Calculated properties

* Hf6SiW (space group Pm-3): PET-OMAD-S (machine-learned potential) E_form -0.09 eV per atom
* MgHgSi2As4 (space group Aem2): r2SCAN (remark: doubtful: it includes the strain energy of another functional's geometry) E_form -0.20 eV per atom
* AlCuPt2 (space group Pmmm): LDA E_form -0.71 eV per atom
* Ag3CuCl8 (space group R-3m): PBEsol E_form -0.34 eV per atom
* C20H8O2 (space group P21/c): LDA (remark: doubtful: it includes the strain energy of another functional's geometry) E_form 0.10 eV per atom
* Co3RhRu3 (space group R3m): PBEsol E_form 0.16 eV per atom
* Ta5Ni (space group P4/mmm): PET-OMat-S (machine-learned potential) E_form -0.04 eV per atom
* Al3Cu8 (space group C2/m): SevenNet-0 (machine-learned potential) E_form -0.21 eV per atom